Q: What does r²SCAN+rVV10 give for a single Cu adatom on hydroxylated monoclinic HfO2(-111), with 2.3 terminal OH and 2.3 bridging OH per nm² (no reaction with the surface) (remark: this method missed its lab check)?
A: The adatom binding energy E_b, free-atom reference (positive = bound) is 1.42 eV.

Q: What does PBEsol give for Cu_1 on Al(111) (no reaction with the surface) (remark: the same calculation in r2SCAN+rVV10 missed its lab check)?
A: The adatom binding energy E_b, free-atom reference (positive = bound) is 3.16 eV.